DFT results

When Ba2Ni3Ga5 in Ibam is calculated with r2SCAN meta-GGA, the free-carrier plasma frequency is 2.87 eV, the RMS Fermi velocity is 3.41 ×10⁵ m/s, the ρλ is 22.3 ×10⁻¹⁶ Ω m², the lowest free-carrier plasma energy is 2.02 eV, the maximum Drude plasma frequency is 3.56 eV and the ρλ along the most favorable axis is 14.6 ×10⁻¹⁶ Ω m².

When YNi4Al in F-43m is calculated with r2SCAN meta-GGA, the free-carrier plasma frequency is 3.37 eV, the RMS Fermi velocity is 2.91 ×10⁵ m/s and the ρλ is 13.2 ×10⁻¹⁶ Ω m².

When Gd2IrAl4Ge2 in I4/mmm is calculated with r2SCAN meta-GGA, the free-carrier plasma frequency is 2.73 eV, the RMS Fermi velocity is 5.08 ×10⁵ m/s, the ρλ is 35.3 ×10⁻¹⁶ Ω m², the lowest free-carrier plasma energy is 1.50 eV, the maximum Drude plasma frequency is 3.17 eV and the ρλ along the most favorable axis is 26.0 ×10⁻¹⁶ Ω m².

When ZrFeRh4Zn2 in P4/mmm is calculated with r2SCAN meta-GGA, the free-carrier plasma frequency is 3.37 eV, the RMS Fermi velocity is 6.13 ×10⁵ m/s, the ρλ is 27.2 ×10⁻¹⁶ Ω m², the lowest free-carrier plasma energy is 2.98 eV, the maximum Drude plasma frequency is 3.55 eV and the ρλ along the most favorable axis is 24.9 ×10⁻¹⁶ Ω m².

We ran r2SCAN meta-GGA on V6WMo3 in P2_1/m and found that its free-carrier plasma frequency is 5.29 eV, its RMS Fermi velocity is 4.27 ×10⁵ m/s, its ρλ is 8.65 ×10⁻¹⁶ Ω m², its lowest free-carrier plasma energy is 5.15 eV, its maximum Drude plasma frequency is 5.40 eV and its ρλ along the most favorable axis is 8.34 ×10⁻¹⁶ Ω m².

When VMo3Se8 in P-6m2 is calculated with r²SCAN+rVV10, the free-carrier plasma frequency is 0.26 eV, the RMS Fermi velocity is 1.17 ×10⁵ m/s, the ρλ is 971 ×10⁻¹⁶ Ω m², the lowest free-carrier plasma energy is 0.07 eV, the maximum Drude plasma frequency is 0.31 eV and the ρλ along the most favorable axis is 668 ×10⁻¹⁶ Ω m².

We ran r2SCAN meta-GGA on KCuMnSe2S in Cmcm and found that its free-carrier plasma frequency is 2.18 eV, its RMS Fermi velocity is 3.40 ×10⁵ m/s, its ρλ is 36.6 ×10⁻¹⁶ Ω m², its lowest free-carrier plasma energy is 1.17 eV, its maximum Drude plasma frequency is 2.79 eV and its ρλ along the most favorable axis is 22.9 ×10⁻¹⁶ Ω m².

When rock-salt LaS in Fm-3m is calculated with r²SCAN+rVV10, the free-carrier plasma frequency is 5.98 eV, the RMS Fermi velocity is 7.71 ×10⁵ m/s and the ρλ is 11.3 ×10⁻¹⁶ Ω m².

When Na2PaI8 in C2/m is calculated with r²SCAN+rVV10, the free-carrier plasma frequency is 2.02 eV, the RMS Fermi velocity is 11.9 ×10⁵ m/s, the ρλ is 142 ×10⁻¹⁶ Ω m², the lowest free-carrier plasma energy is 0.00 eV, the maximum Drude plasma frequency is 3.50 eV and the ρλ along the most favorable axis is 47.4 ×10⁻¹⁶ Ω m².

We ran r2SCAN meta-GGA on ScVFe2 in P4/mmm and found that its free-carrier plasma frequency is 4.70 eV, its RMS Fermi velocity is 3.93 ×10⁵ m/s, its ρλ is 9.87 ×10⁻¹⁶ Ω m², its lowest free-carrier plasma energy is 4.25 eV, its maximum Drude plasma frequency is 4.91 eV and its ρλ along the most favorable axis is 8.79 ×10⁻¹⁶ Ω m².

When YSc2In in P4/mmm is calculated with r2SCAN meta-GGA, the free-carrier plasma frequency is 2.63 eV, the RMS Fermi velocity is 2.79 ×10⁵ m/s, the ρλ is 23.1 ×10⁻¹⁶ Ω m², the lowest free-carrier plasma energy is 2.36 eV, the maximum Drude plasma frequency is 2.76 eV and the ρλ along the most favorable axis is 20.8 ×10⁻¹⁶ Ω m².

We ran r2SCAN meta-GGA on La5Au in Cm and found that its free-carrier plasma frequency is 2.40 eV, its RMS Fermi velocity is 2.68 ×10⁵ m/s, its ρλ is 24.5 ×10⁻¹⁶ Ω m², its lowest free-carrier plasma energy is 2.13 eV, its maximum Drude plasma frequency is 2.61 eV and its ρλ along the most favorable axis is 21.9 ×10⁻¹⁶ Ω m².